Simulation summary

[LDA] Mo2AuSe4 (space group Fd-3m), on the lattice of Cr2AuSe4: electronic density of states near the Fermi level (within about 0.4 eV) = 1.038 states/eV per atom, spin polarization around the Fermi energy = 6.93 %, maximum atom-resolved spin moment = 0.261 μB
[HSE03] Au4In3Sn3Sb2 (space group R3m): electronic density of states near the Fermi level (within about 0.4 eV) = 0.389 states/eV per atom
[r2SCAN] Fe5Pt6Ni (space group Cmmm): electronic density of states near the Fermi level (within about 0.4 eV) = 0.607 states/eV per atom, spin polarization around the Fermi energy = -56.12 %, maximum atom-resolved spin moment = 3.396 μB
[PBEsol] Sc10Bi5Sb3Te2 (space group Amm2): electronic density of states near the Fermi level (within about 0.4 eV) = 0.333 states/eV per atom
[rev-vdW-DF2] AgWP2S6 (space group P2/c): electronic density of states near the Fermi level (within about 0.4 eV) = 0.162 states/eV per atom
[PBEsol] SiCoGe (space group Pnma), +1% uniaxial strain along [010]: electronic density of states near the Fermi level (within about 0.4 eV) = 0.594 states/eV per atom, E(ε) − E(0) = 0.714 meV per atom, uniaxial stress (+ tensile, − compressive) = 1.655 GPa
[HISS+SOC] Cd2HfZrN4 (space group Cmmm): electronic density of states near the Fermi level (within about 0.4 eV) = 0.168 states/eV per atom
[r2SCAN] Ba2ScBiO6 (space group P4/mmm), P4/mmm order with 33% unlike pairs: electronic density of states near the Fermi level (within about 0.4 eV) = 0.137 states/eV per atom, ΔE vs. Fm-3m order = 60.15 meV per atom